## Tm8SiP6 (Fm-3m, #225)
r2SCAN results
bulk modulus B0: 83 GPa

## Sc3MoO6 (R-3, #148)
r²SCAN+U results
bulk modulus B0: 185 GPa

## Re3CN (P63mc, #186)
r2SCAN results
bulk modulus B0: 409 GPa

## CsAcS2 (R-3m, #166)
r²SCAN+rVV10 results
bulk modulus B0: 38 GPa

## Cs4MgBi2 (Pbca, #61)
r2SCAN results
bulk modulus B0: 9 GPa

## Pb3Sb4O9 (R3, #146)
r2SCAN results
bulk modulus B0: 11 GPa

## SiAs4S8 (I-4, #82)
r²SCAN+rVV10 results
bulk modulus B0: 19 GPa

## Sr4YN3 (R-3m, #166)
r2SCAN results
bulk modulus B0: 39 GPa

## Hf2Ti3GeO12 (Pc, #7)
r2SCAN results
bulk modulus B0: 201 GPa

## BaLa4O6 (C2/m, #12)
r2SCAN results
bulk modulus B0: 109 GPa

## CaGdTiTaO7 (Imma, #74)
r2SCAN results
bulk modulus B0: 179 GPa

## Ni3In2Ga (P-6m2, #187)
PBEsol results
bulk modulus B0: 128 GPa

## Tl2Hg2ZnS4 (C2/c, #15)
r²SCAN+rVV10 results
bulk modulus B0: 30 GPa

## NaAl4W3Re4O27 (Pc, #7)
r2SCAN results
bulk modulus B0: 140 GPa

## LiNi2P2 (I4/mmm)
r2SCAN results
bulk modulus B0: 132 GPa

## LaZnGa2AlP4O (P3m1, #156)
PBEsol results
bulk modulus B0: 88 GPa

## HfFeSb (F-43m)
r2SCAN results
bulk modulus B0: 127 GPa

## Sr2AlGeO6 (Fm-3m, #225)
PBEsol results
bulk modulus B0: 174 GPa

## Ag3Cu3V2Te8 (R3m, #160)
r2SCAN results
bulk modulus B0: 26 GPa

## K3BaHf2W2O12 (P-4m2, #115)
r2SCAN results
bulk modulus B0: 190 GPa

## PbSn3O8 (R-3, #148)
r²SCAN+rVV10 results
bulk modulus B0: 215 GPa

## MgSn(BO3)2 (R-3, #148)
r2SCAN results
bulk modulus B0: 154 GPa

## Ca5Pb3Zr8O24 (R3, #146)
r2SCAN results
bulk modulus B0: 148 GPa

## Ca4GaSn3 (Pmm2, #25)
r2SCAN results
bulk modulus B0: 42 GPa

## pyrophyllite dehydroxylate (Al2Si4O11)
r²SCAN+D4 results
bulk modulus B0: 56 GPa

## Cs2W3Mo3Se3S3 (P-6, #174)
r²SCAN+rVV10 results
bulk modulus B0: 38 GPa

## ZrSn2Se4 (Pbam, #55)
r2SCAN results
bulk modulus B0: 14 GPa

## Dy4Mg2HfZrO12 (P-1, #2)
r²SCAN+rVV10 results
bulk modulus B0: 169 GPa

## Y2NF2 (P-3m1, #164)
r²SCAN+D4 results
bulk modulus B0: 117 GPa

## Ga4AsP3 (P-43m, #215)
r2SCAN results
bulk modulus B0: 84 GPa

## YBi6S4 (R-3m, #166)
r2SCAN results
bulk modulus B0: 26 GPa

## Zr2OsPtSb2 (P21/m)
r2SCAN results
bulk modulus B0: 152 GPa